| Compound | System | Functional | Remark | Bonded Al–O distance [Å] | Bonded Al–C distance [Å] | Al–F bond length to the surface [Å] | z coordinate relative to the highest non-hydrogen atom of the slab without adsorbate [Å] |
|---|---|---|---|---|---|---|---|
| amorphous Al2O3 with 7.2 F per nm² | Al atom (bonded to O and 2 C, and to F of the surface) of intact adsorbed AlMe2(OiPr), coverage 0.90 per nm² | r2SCAN+rVV10 | one small patch, and a learned potential made the glass; the surface is metastable, as it has a lower form; a bond of the surface opens | 1.88 | 1.95 | 1.85 | 1.3 |